Calculated properties

| Compound | Space group | Theory | Result |
|---|---|---|---|
| tetragonal LiClO2 (lithium chlorite) | P42/ncm | HSE06 | theoretical layer band gap 5.34 eV |
| monoclinic Cu2HfTe3 | P21/m | r²SCAN+rVV10 | theoretical layer band gap 0.16 eV; theoretical layer band gap with spin-orbit coupling 0.18 eV |